DFT results

orthorhombic Zr2IrPtSi2 in Pmn21, no. 31 by SCAN+rVV10 (remark: doubtful: it includes the strain energy of another functional's geometry) => heat of formation -1.3 eV atom⁻¹
Sr2Pd in Pnma by PET-MAD-S 1.6 (machine-learned potential) => heat of formation -0.4 eV atom⁻¹
orthorhombic Rh2Sn in Pnma, no. 62 by MACE-MPA-0 (machine-learned potential) => heat of formation -0.4 eV atom⁻¹
cubic TiVMoPt in F-43m, no. 216 by DFT (r2SCAN) => heat of formation -0.5 eV atom⁻¹
orthorhombic Ca2Ti2S5O in Fmm2, no. 42 by r²SCAN+D3(BJ) (remark: doubtful: it includes the strain energy of another functional's geometry) => heat of formation -2.1 eV atom⁻¹
tetragonal V3CrMoAl in I4/mmm, no. 139 by DFT-LDA (remark: doubtful: it includes the strain energy of another functional's geometry) => heat of formation -0.1 eV atom⁻¹
MnCr2TeO8 in Cmmm by MS0 (remark: not the ground state; doubtful: it includes the strain energy of another functional's geometry) => heat of formation -1.9 eV atom⁻¹
MgCrAlO4 spinel in Imma, no. 74 by optB88-vdW (remark: doubtful: it includes the strain energy of another functional's geometry) => heat of formation -2.7 eV atom⁻¹